Task: estimate the r²SCAN result for a (100)-oriented surface of Mg8Ag4Cd (space group I4/mmm, tetragonal).
Answer: adsorption energy of H by r2SCAN -0.255 eV, adsorption energy of CO by r2SCAN -0.51 eV and adsorption energy of H less that of CO by r2SCAN 0.25 eV

Q: What does r2SCAN+rVV10 give for AgCd2GaTe4 (space group I-42m, tetragonal)?
A: The volume is 32.3 Å³/atom.

Q: What does r²SCAN give for a (10-11)-oriented surface of LiY3Zn2 (space group P-3m1, trigonal)?
A: The work function is 2.79 eV.

Task: estimate the r²SCAN result for Ti3NiSi3 (space group C2/m, monoclinic).
Answer: mean energy of a set of vacancies 1.88 eV

Q: What does DD-r2SCANH give for LiBeP (space group P4/nmm, tetragonal)?
A: The calculated band gap is 2.12 eV.

Q: What does r²SCAN give for SrNi2Ge2 (space group I4/mmm)?
A: The bulk modulus is 71 GPa.

Q: What does r²SCAN give for the (001) surface of La2MgO4 (space group Cmce)?
A: The surface energy is 1.11 J/m2.

Task: estimate the r²SCAN result for BiZrO4 (space group P-1).
Answer: electronic permittivity by r2SCAN 5.71

Q: What does vdW-DF3-opt2 give for Ga2Te3 (space group Cc, monoclinic)?
A: The volume is 31.5 Å³/atom.

Task: estimate the HSE06+D3 result for Sn(SCN)F (space group Pnma, orthorhombic).
Answer: calculated band gap 3.58 eV

Task: estimate the r²SCAN result for Ga2SnTe (space group I-42d, tetragonal).
Answer: shear modulus 26 GPa and Young's modulus 66 GPa

Q: What does r²SCAN give for a (010)-oriented surface of Ti3NbIn2 (space group Cmmm, orthorhombic) (remark: on the Ti2NbIn side of (010), next to Nb and Ti)?
A: The energy of NH3's fragments side by side in r2SCAN is -2.54 eV.

Task: estimate the PBEsol result for ScHf4TaGe4 (space group P4/m, tetragonal).
Answer: magnetic moment 0.00 μB/atom

Task: estimate the r2SCAN+rVV10 result for Rb4MgCl6 (space group R-3c, rhombohedral).
Answer: density 2.89 g/cm³, energy above competing phases 0 meV/atom and cohesive energy 3.48 eV/atom

Q: What does r2SCAN+rVV10 give for Ag2CdSiTe4 (space group I-42m, tetragonal)?
A: The density is 5.80 g/cm³, the energy above competing phases is 12 meV/atom and the cohesive energy is 2.97 eV/atom.

Q: What does r2SCAN+U give for LaMn3Ga4O12 (space group Im-3, cubic)?
A: The volume is 10.2 Å³/atom.